Calculated properties

DFT-PBEsol gives an ordered Mg0.5Zn0.5O(100) slab [P4/nmm, tetragonal] (film thickness 7.5 Å) a surface energy γ of 2.0 J m-2.

PET-OMat-S (machine-learned potential) gives Zr4RuAlC2 [P-6m2, hexagonal] (remark: without LO-TO splitting) a highest Γ-point phonon frequency of 526 cm^-1.

DFT-PBEsol predicts that a neutral Cu vacancy (6-fold site) in Y2Ni2Cu3 [C2/m] (28-atom cell) has a density of states within about 0.4 eV of the Fermi energy of 0.621 states/eV per atom.

DFT-PBEsol gives a PtCu3(100) slab [I4/mmm, tetragonal] (film thickness 9.3 Å) a surface energy γ of 2.0 J m-2.

DFT-PBEsol predicts that MgAg2SiTe2S2 [C2, monoclinic] has a Hill-averaged shear modulus G_H of 14.66 GPa, an isotropic Young's modulus in the Voigt–Reuss–Hill (VRH) scheme of 40.22 GPa, an ω_max(Γ) of the simulation cell of 475.9 cm^-1, a MgAg2SiTe4–MgAg2SiS4 mixing energy (I-42m endmembers as reference) of 20.00 meV/atom, a Poisson's ratio (Voigt–Reuss–Hill average) of 0.372 and a longitudinal sound velocity v_l (polycrystalline) of 3.860 km/s.

r²SCAN+D3(BJ) gives a Zr2NbAg(110) slab [P4/mmm, tetragonal] (film thickness 4.8 Å) a density of states within about 0.2 eV of the Fermi energy of 1.118 states/eV per atom.

PBEsol+D3(BJ) predicts that a neutral V_Cd center in ordered Cd0.25Hg0.5Zn0.25Te [P-42m, tetragonal] (32-atom host supercell, chemical potentials taken from the elemental phases) (remark: doubtful: it includes the strain energy of another functional's geometry) has a formation energy E_f of 1.9 eV.

DFT-r2SCAN gives a thin film exposing the (11-20) face of ordered HfSb0.5As0.25P0.25 (t ≈ 8 Å, outermost P atoms replaced with B) a calculated E_gap of 0.0 eV.

DFT-HSE06 predicts that a Sc_Ti center in TiV5W2 [I4/mmm, tetragonal] (site fraction 1/4) has a density of states within about 0.4 eV of the Fermi energy of 1.034 states/eV per atom.

MACE-MPA-0 (machine-learned potential) predicts that Ni7Ru [P-6m2, hexagonal] has a volume per atom of 11 A^3/atom.

SCAN+rVV10 gives Zn3AsPO8 [P1] an average electron effective mass of 0.38 m₀.

PBEsol+D3(BJ) predicts that a Ca2GeP2(100) slab [Cmc2_1, orthorhombic] (film thickness 3.8 Å) has an electron affinity of 1.7 eV.

DFT (LDA) gives Y2HfPt3Si4 [P-4m2, tetragonal] a density of states within about 0.4 eV of the Fermi energy of 0.353 states/eV per atom.

DFT-HSE06 gives beta-gallium(III) selenide a calculated maximum gap around the Fermi energy of 2.140 eV and a calculated energy separation between the highest filled and lowest empty states of 2.140 eV. When Ga2Se3 (Cc) is measured, the band gap is 1.96 eV (β, 300 K, indirect, electroabsorption).

DFT (LDA) predicts that the (11-20) surface of PbSn2S3 [P-3m1] (8.2 Å film) has an electron affinity of 3.9 eV.

DFT-PBEsol predicts that a neutral V_Pt center in Sr3Pt4Zn4 [I-42m, tetragonal] (33 atoms/cell) has a density of states within about 0.4 eV of the Fermi energy of 0.359 states/eV per atom.